{"compound": "CoIn3", "space_group": "P42/mnm", "system": "uniaxial strain ∥ [110]: +0.75%", "method": "r2SCAN meta-GGA", "average strain perpendicular to the loading direction [%]": -0.227}
{"compound": "NbPt4S6Se4", "space_group": "P3m1", "system": "uniaxial strain ∥ [11-20]: +1.6%", "method": "r²SCAN+rVV10", "average strain perpendicular to the loading direction [%]": -0.726}
{"compound": "ordered Sn0.5Si0.125Ge0.375", "space_group": "R3m", "system": "uniaxial strain ∥ [0001]: +1.5%", "method": "r2SCAN meta-GGA", "average strain perpendicular to the loading direction [%]": -0.307}
{"compound": "TiSn3S7Se", "space_group": "R3m", "system": "uniaxial strain ∥ [0001]: -1%", "method": "HSE06 hybrid DFT", "average strain perpendicular to the loading direction [%]": 0.210}
{"compound": "Zn3In2Se6", "space_group": "R3", "system": "uniaxial strain ∥ [11-20]: +0.75%", "method": "HSE06 hybrid DFT", "average strain perpendicular to the loading direction [%]": -0.227}
{"compound": "PtTi4Al5", "space_group": "P4/m", "system": "uniaxial strain ∥ [001]: +1.2%", "method": "r2SCAN meta-GGA", "average strain perpendicular to the loading direction [%]": -0.468}
{"compound": "2H-NbS2", "system": "uniaxial strain ∥ [1-100]: +0.75%", "method": "r²SCAN+D3(BJ)", "average strain perpendicular to the loading direction [%]": -0.179}
{"compound": "1T-HfSe2", "system": "uniaxial strain ∥ [0001]: +3%", "method": "HSE06+D3", "average strain perpendicular to the loading direction [%]": -0.057}
{"compound": "Mg4Sc5Ni", "space_group": "P4/mmm", "system": "uniaxial strain ∥ [001]: +1%", "method": "r2SCAN meta-GGA", "average strain perpendicular to the loading direction [%]": -0.341}
{"compound": "CuBi2S3F", "space_group": "P21/m", "system": "uniaxial strain ∥ [010]: +1%", "method": "DFT (PBEsol)", "remark": "doubtful: the cells may differ in a second way, such as a distortion that only some of them made, so their differences needn't come from the stated change", "average strain perpendicular to the loading direction [%]": 0.536}
{"compound": "Ta2Si", "space_group": "I4/mcm", "system": "+0.8% uniaxial strain along [110]", "method": "r2SCAN meta-GGA", "average strain perpendicular to the loading direction [%]": -0.207}
{"compound": "EuOBr", "space_group": "P4/nmm", "system": "uniaxial strain ∥ [001]: +2.4%", "method": "rev-vdW-DF2", "average strain perpendicular to the loading direction [%]": -0.435}
{"compound": "Nb8V", "space_group": "I4/mmm", "system": "uniaxial strain ∥ [001]: -1.6%", "method": "r2SCAN meta-GGA", "average strain perpendicular to the loading direction [%]": 0.582}
{"compound": "NbSi2O6", "space_group": "P-31m", "system": "+1.5% uniaxial strain along [0001]", "method": "r2SCAN meta-GGA", "average strain perpendicular to the loading direction [%]": -0.357}
{"compound": "Ta7Mo", "space_group": "R-3m", "system": "uniaxial strain ∥ [1-100]: +3.6%", "method": "r2SCAN meta-GGA", "average strain perpendicular to the loading direction [%]": -1.241}
{"compound": "MoFeIr2", "space_group": "P4/mmm", "system": "uniaxial strain ∥ [001]: -2.4%", "method": "r2SCAN meta-GGA", "average strain perpendicular to the loading direction [%]": 0.733}
{"compound": "GdGa2", "space_group": "P6/mmm", "system": "uniaxial strain ∥ [1-100]: +1%", "method": "DFT (PBEsol)", "average strain perpendicular to the loading direction [%]": -0.282}
{"compound": "VTi2Si3C6", "space_group": "P3m1", "system": "uniaxial strain ∥ [11-20]: +2%", "method": "r2SCAN meta-GGA", "average strain perpendicular to the loading direction [%]": -0.488}
{"compound": "2H-WTe2", "system": "uniaxial strain ∥ [11-20]: -1.5%", "method": "r²SCAN+rVV10", "average strain perpendicular to the loading direction [%]": 0.293}
{"compound": "Zr3GeO8", "space_group": "I-42m", "system": "+1.6% uniaxial strain along [001]", "method": "HSE06 hybrid DFT", "average strain perpendicular to the loading direction [%]": -0.304}
{"compound": "hexagonal YSi2", "system": "uniaxial strain ∥ [0001]: -2%", "method": "r2SCAN meta-GGA", "average strain perpendicular to the loading direction [%]": 0.442}
{"compound": "ordered Ga0.875Al0.125Te0.25Se0.75", "space_group": "P3m1", "system": "uniaxial strain ∥ [1-100]: +2%", "method": "r²SCAN+D3(BJ)", "average strain perpendicular to the loading direction [%]": -0.436}
{"compound": "YbPt5", "space_group": "P6/mmm", "system": "uniaxial strain ∥ [0001]: +0.8%", "method": "r2SCAN meta-GGA", "average strain perpendicular to the loading direction [%]": -0.242}
{"compound": "VWCN", "space_group": "P3m1", "system": "uniaxial strain ∥ [1-100]: -0.8%", "method": "r2SCAN meta-GGA", "average strain perpendicular to the loading direction [%]": 0.204}
{"compound": "chalcopyrite CdSiAs2", "system": "uniaxial strain ∥ [001]: +1%", "method": "HSE06 hybrid DFT", "average strain perpendicular to the loading direction [%]": -0.344}
{"compound": "wurtzite ZnSe", "space_group": "P63mc", "system": "uniaxial strain ∥ [11-20]: -1.5%", "method": "HSE06 hybrid DFT", "average strain perpendicular to the loading direction [%]": 0.424}
{"compound": "CaNiN", "space_group": "P4/mmm", "system": "uniaxial strain ∥ [001]: +0.8%", "method": "r2SCAN meta-GGA", "average strain perpendicular to the loading direction [%]": -0.134}
{"compound": "ordered Cd0.75Zn0.25S0.25Se0.75", "space_group": "P3m1", "system": "uniaxial strain ∥ [1-100]: -0.75%", "method": "HSE06 hybrid DFT", "average strain perpendicular to the loading direction [%]": 0.250}
{"compound": "MgGa2HfO6", "space_group": "R3", "system": "uniaxial strain ∥ [0001]: +1.5%", "method": "HSE06 hybrid DFT", "average strain perpendicular to the loading direction [%]": -0.320}
{"compound": "Si5Ge6C", "space_group": "P3m1", "system": "uniaxial strain ∥ [0001]: +0.75%", "method": "r2SCAN meta-GGA", "average strain perpendicular to the loading direction [%]": -0.125}
{"compound": "chalcopyrite CuGaS2", "space_group": "I-42d", "system": "-3% uniaxial strain along [110]", "method": "HSE06 hybrid DFT", "average strain perpendicular to the loading direction [%]": 0.776}
{"compound": "Al4SiC4", "space_group": "P63mc", "system": "+2% uniaxial strain along [0001]", "method": "HSE06 hybrid DFT", "average strain perpendicular to the loading direction [%]": -0.210}